Calculated properties

- amorphous SiO2 surface bearing 4.1 OH groups per nm², reaction O-H* + Mo(NtBu)2(NMe2)2 → O-Mo(NtBu)2(NMe2)* + HNMe2 (Mo(NtBu)2(NMe2)2 = bis(tert-butylimido)bis(dimethylamido)molybdenum) at a full inhibitor layer of (dimethylamino)trimethylsilane (bound by SiMe3(NMe2) + H* → SiC3H9* + C2H7N; 2.8 per nm²), 1.45 nm² supercell, gas pressure 10 Pa: transition-state theory on r2SCAN+rVV10 (remark: not checked against measurements; one patch of a glass that a learned potential made; the slab has a lower form; with estimated vibrations) activation energy for reaction out of the adsorbed state from the Arrhenius equation at 250 °C 2.12 eV, log10 of the first-order pre-exponential factor for reaction of the adsorbed species in s⁻¹ at 250 °C 7.8, log10 k_fwd (k_fwd in s⁻¹, adsorbed reactant) at 250 °C -12.6, log10 of the reverse rate constant in s⁻¹ at 250 °C 11.1, log10 of the reaction probability at 250 °C -27.0
- amorphous Si3N4 with 4.3 NH2 and 4.3 NH per nm², reaction NH2* + AcOH → OAc* + NH3 (AcOH = acetic acid), 1.16 nm² cell, gas at 10 Pa: transition-state theory on rev-vdW-DF2//r2SCAN+rVV10 (remark: this method missed its lab check on sticking probabilities; an unconfirmed saddle; its edge-sharing tetrahedra may be unusually reactive; one patch of a glass that a learned potential made; the slab has a lower form; with estimated vibrations) activation energy for reaction out of the adsorbed state from the Arrhenius equation at 250 °C 0.84 eV, log10 k_fwd (k_fwd in s⁻¹, adsorbed reactant) at 250 °C 5.2, log10 of the reverse rate constant in s⁻¹ at 250 °C 4.8, log10 of the reaction probability at 250 °C -4.7